Simulation summary

formula & system & method & remark & solution energy (taking up rutile GeO2 and giving off monoclinic HfO2) [eV per Ge] \\
\hline
freestanding (101)-oriented tetragonal Hf₀.₅Zr₀.₅O₂ (P42/nmc) thin film with a thickness of 6 cation layers & indexed on a 3.6 × 3.6 × 5.2 Å cell, Hf and Zr in alternate planes, with 2 H2O taken up on each face, doped with 1 Ge for Hf per 45 Å² cell, dopants in the middle layers & r2SCAN on r2SCAN+rVV10 geometries & not checked against measurements & 0.235 \\